Simulation summary

Q: What does r²SCAN give for a H_i center in Ti2Ga5Ge (P4/nmm)?
A: The binding energy E_b of one inserted H atom is -0.71 eV, the volume change on inserting one H atom is 3.1 Å³ and the change in total cell magnetisation on addition of one hydrogen atom is 0.00 μB.

Q: What does r²SCAN give for a H_i center in Ir2Al2Si (P-3m1)?
A: The binding energy E_b of one inserted H atom is -0.20 eV, the volume change on inserting one H atom is 2.0 Å³ and the change in total cell magnetisation on addition of one hydrogen atom is 0.00 μB.

Q: What does r²SCAN give for interstitial H in Mg6ZnIn5 (P2/m)?
A: The binding energy E_b of one inserted H atom is -0.36 eV, the volume change on inserting one H atom is 5.3 Å³ and the change in total cell magnetisation on addition of one hydrogen atom is 0.00 μB.

Task: estimate the r²SCAN result for a H_i center in Y6Ni16Ge7 (Fm-3m) (remark: in a cell of 29 atoms).
Answer: binding energy E_b of one inserted H atom 1.23 eV and volume change on inserting one H atom -1.9 Å³

Task: estimate the r²SCAN result for interstitial H in MoB (Pnma) (remark: in a cell of 16 atoms).
Answer: binding energy E_b of one inserted H atom -1.25 eV and volume change on inserting one H atom 2.5 Å³

Q: What does r²SCAN give for a H_i center in Ba3ThB24 (Im-3m)?
A: The binding energy E_b of one inserted H atom is -1.31 eV, the volume change on inserting one H atom is 3.8 Å³ and the change in total cell magnetisation on addition of one hydrogen atom is 0.00 μB.

Task: estimate the r²SCAN+rVV10 result for a H_i center in Pd3PtAs8 (R-3).
Answer: binding energy E_b of one inserted H atom -1.00 eV, volume change on inserting one H atom 8.4 Å³ and change in total cell magnetisation on addition of one hydrogen atom 0.00 μB

Task: estimate the r²SCAN result for a H_i center in CaGa4 (C2/m) (remark: in a cell of 10 atoms).
Answer: binding energy E_b of one inserted H atom -0.69 eV and volume change on inserting one H atom 9.4 Å³

Q: What does r²SCAN give for a H_i center in RhPtGe4 (P4/mmm)?
A: The binding energy E_b of one inserted H atom is -0.95 eV, the volume change on inserting one H atom is 3.8 Å³ and the change in total cell magnetisation on addition of one hydrogen atom is 0.00 μB.

Task: estimate the r²SCAN result for a H_i center in Zn19Hf3Zr16NbN40 (Cm).
Answer: binding energy E_b of one inserted H atom 1.93 eV and volume change on inserting one H atom 0.8 Å³

Task: estimate the r²SCAN result for a H_i center in C11b molybdenum digermanide.
Answer: binding energy E_b of one inserted H atom -1.06 eV, volume change on inserting one H atom 3.9 Å³ and change in total cell magnetisation on addition of one hydrogen atom 0.00 μB

Task: estimate the r²SCAN result for a H_i center in zirconium(IV) nitride (Zr3N4) (C2/c) (remark: may include the filling of a band).
Answer: binding energy E_b of one inserted H atom 0.09 eV

Task: estimate the r²SCAN result for interstitial H in Mo5TcGe6Si6 (P2/c).
Answer: binding energy E_b of one inserted H atom -1.25 eV, volume change on inserting one H atom 3.7 Å³ and change in total cell magnetisation on addition of one hydrogen atom 0.00 μB

Q: What does r²SCAN give for interstitial H in YCo4B (P6/mmm)?
A: The binding energy E_b of one inserted H atom is 0.01 eV, the volume change on inserting one H atom is 2.0 Å³, the change in total cell magnetisation on addition of one hydrogen atom is 0.11 μB and the decrease in total magnetic moment on adding one H atom is -0.11 μB.

Q: What does r²SCAN+rVV10 give for a H_i center in NaMgSb (F-43m)?
A: The binding energy E_b of one inserted H atom is -1.21 eV, the volume change on inserting one H atom is 12.4 Å³ and the change in total cell magnetisation on addition of one hydrogen atom is 1 μB.

Task: estimate the r²SCAN result for interstitial H in Li6MgTe4 (P-4m2).
Answer: binding energy E_b of one inserted H atom -1.89 eV, volume change on inserting one H atom 3.8 Å³ and change in total cell magnetisation on addition of one hydrogen atom 1 μB

Q: What does r²SCAN give for a H_i center in Mn3Fe2Ge2Si (Cm)?
A: The binding energy E_b of one inserted H atom is -0.13 eV, the volume change on inserting one H atom is 1.9 Å³, the change in total cell magnetisation on addition of one hydrogen atom is 0.21 μB and the decrease in total magnetic moment on adding one H atom is -0.21 μB.

Task: estimate the r²SCAN result for a H_i center in Fe3Pd4 (C2/m).
Answer: binding energy E_b of one inserted H atom -0.16 eV, volume change on inserting one H atom 2.3 Å³, change in total cell magnetisation on addition of one hydrogen atom -0.16 μB and decrease in total magnetic moment on adding one H atom 0.16 μB

Q: What does r²SCAN give for a H_i center in NdEuNi4 (F-43m) (remark: 4f moments left out)?
A: The binding energy E_b of one inserted H atom is 0.36 eV, the volume change on inserting one H atom is 4.8 Å³ and the change in total cell magnetisation on addition of one hydrogen atom is 0.40 μB.

Q: What does r²SCAN give for a H_i center in Be2GaSi2N5 (Cc)?
A: The binding energy E_b of one inserted H atom is -3.34 eV, the volume change on inserting one H atom is 2.5 Å³ and the change in total cell magnetisation on addition of one hydrogen atom is 1 μB.

Task: estimate the r²SCAN result for a H_i center in HoRh2P2 (P-3m1) (remark: 4f moments left out).
Answer: binding energy E_b of one inserted H atom -0.41 eV, volume change on inserting one H atom 3.1 Å³ and change in total cell magnetisation on addition of one hydrogen atom 0.00 μB

Q: What does r²SCAN give for a H_i center in Mg2Zr (P-3m1) (remark: in a cell of 18 atoms)?
A: The binding energy E_b of one inserted H atom is 0.66 eV and the volume change on inserting one H atom is 2.6 Å³.

Q: What does r²SCAN give for a H_i center in CaPd9Hg2 (I4/mmm)?
A: The binding energy E_b of one inserted H atom is 0.30 eV, the volume change on inserting one H atom is 4.0 Å³ and the change in total cell magnetisation on addition of one hydrogen atom is 0.00 μB.

Task: estimate the r²SCAN result for a H_i center in FeCo2Ge4 (C2/m) (remark: in a cell of 14 atoms, may include the filling of a band).
Answer: binding energy E_b of one inserted H atom -0.12 eV